| formula | space group | case | functional | remark | result |
|---|---|---|---|---|---|
| Mg2SnGeO6 | R3 | Ge-site Ga (GaGe), substitution level 1/4 | PBE | - | cell spin magnetic moment 0.982 Bohr magnetons; largest on-site spin moment 0.099 Bohr magnetons |
| antiferrodistortive SrTiO3 | - | neutral Ti-on-Sr antisite (TiSr), 40-atom simulation cell | PBEsol | doubtful: the moment doesn't fit the electron count, so bands are partly filled on this k-mesh | cell spin magnetic moment 0.554 Bohr magnetons; largest on-site spin moment 0.600 Bohr magnetons |
| InGaAl2N4 | P-42m | Ga-site Pb (PbGa), substitution level 1/4 | MS2 | - | cell spin magnetic moment 0.926 Bohr magnetons; largest on-site spin moment 0.093 Bohr magnetons |
| quartz-type GeO2 | - | Ge-site Al (AlGe), x_Al = 11.1% | PBEsol | - | cell spin magnetic moment 1 Bohr magnetons; largest on-site spin moment 0.141 Bohr magnetons |
| RbMnSb | P4/nmm | neutral Rb vacancy defect (VRb), -1.5% biaxial strain in the (001) plane of the ordered structure, 24-atom supercell | PBEsol | doubtful | cell spin magnetic moment 0.002 Bohr magnetons; largest on-site spin moment 3.708 Bohr magnetons |
| ordered In0.5Ga0.5P | P3m1 | Ga-site Ru (RuGa) (site 1 of 3), substitution level 1/9 | PBE | doubtful | cell spin magnetic moment 0.334 Bohr magnetons; largest on-site spin moment 0.158 Bohr magnetons |
| demicheleite-(Cl) (BiSCl) | Pnma | Bi-site Ge (GeBi), substitution level 1/8 | PBE+D3(BJ) | - | cell spin magnetic moment 0.998 Bohr magnetons; largest on-site spin moment 0.250 Bohr magnetons |
| phenacite-type Ge3N4 | - | Ge-site In (InGe), substitution level 1/12 | rSCAN | - | cell spin magnetic moment 1 Bohr magnetons; largest on-site spin moment 0.193 Bohr magnetons |
| Li2HfMoO6 | R3 | Mo-site Nb (NbMo), substitution level 1/4 | PBE | - | cell spin magnetic moment 0.999 Bohr magnetons; largest on-site spin moment 0.138 Bohr magnetons |
| monoclinic GaAlO3 | C2/m | Ti substituting for Ga, 25% Ti | PBEsol | - | cell spin magnetic moment 0.969 Bohr magnetons; largest on-site spin moment 0.815 Bohr magnetons |
| WVS2Se2 | P3m1 | W-site Bi (Bi(W)), substitution level 1/4 | HSE06 | - | cell spin magnetic moment 3.436 Bohr magnetons; largest on-site spin moment 1.140 Bohr magnetons |
| AlBAs2 | R3m | neutral As vacancy defect (VAs) (next to 1 B), 28-atom simulation cell | PBE | - | cell spin magnetic moment 0.998 Bohr magnetons; largest on-site spin moment 0.249 Bohr magnetons |
| FeMg3S8 | R-3 | N substituting for S (next to 1 S), 6.25% N | PBEsol | doubtful | cell spin magnetic moment 0.996 Bohr magnetons; largest on-site spin moment 0.406 Bohr magnetons |
| ordered Mg0.5Zn0.5O | P3m1 | Zn-site Cu (CuZn), substitution level 1/9 | RPBE | - | cell spin magnetic moment 1 Bohr magnetons; largest on-site spin moment 0.592 Bohr magnetons |
| InAl2P2As | P3m1 | neutral As vacancy defect (VAs), 24-atom simulation cell | rSCAN | doubtful: the moment doesn't fit the electron count, so bands are partly filled on this k-mesh | cell spin magnetic moment 0.778 Bohr magnetons; largest on-site spin moment 0.095 Bohr magnetons |
| nadorite (PbSbO2Cl) | - | Pb-site Ga (GaPb), substitution level 1/6 | PBE | - | cell spin magnetic moment 1 Bohr magnetons; largest on-site spin moment 0.183 Bohr magnetons |
| ordered Hf0.25Zr0.75O2 | Pmm2 | O-site P (PO) (site 6 of 6), substitution level 1/16 | RPBE | doubtful: the moment doesn't fit the electron count, so bands are partly filled on this k-mesh | cell spin magnetic moment 0.778 Bohr magnetons; largest on-site spin moment 0.189 Bohr magnetons |
| Li3FeF6 | P-31m | Li-site Ni (NiLi) (site 2 of 2), substitution level 1/9 | LDA | - | cell spin magnetic moment 16 Bohr magnetons; largest on-site spin moment 3.759 Bohr magnetons |
| MnCoPt3Ni3 | P-4m2 | neutral C interstitial (C(i)), 32-atom simulation cell | LDA | doubtful | cell spin magnetic moment 1.555 Bohr magnetons |
| ordered W0.75Mo0.25S2 | P-6m2 | W-site Ta (TaW) (site 1 of 2), x_Ta = 16.7% | LDA | doubtful | cell spin magnetic moment 0.000 Bohr magnetons; largest on-site spin moment 0.000 Bohr magnetons |
| KSn2Cl5 | I4/mcm | Sn-site In (InSn), x_In = 12.5% | PBE | - | cell spin magnetic moment 1 Bohr magnetons; largest on-site spin moment 0.260 Bohr magnetons |
| ordered Ge1.5Si1.5N4 | P-6 | neutral N vacancy defect (VN) (next to 2 Ge and 1 Si), 28-atom simulation cell | PBE | doubtful | cell spin magnetic moment 0.333 Bohr magnetons; largest on-site spin moment 0.050 Bohr magnetons |
| TiCoSb | R3m | neutral Co-on-Ti antisite (CoTi), -2% biaxial strain in the (111) plane of the ordered structure, 24-atom supercell | r2SCAN | doubtful | cell spin magnetic moment 5 Bohr magnetons |
| ordered MoS1.5Se0.5 | P3m1 | S-site P (PS) (site 1 of 3), x_P = 16.7% | LDA | doubtful | cell spin magnetic moment 0.171 Bohr magnetons; largest on-site spin moment 0.098 Bohr magnetons |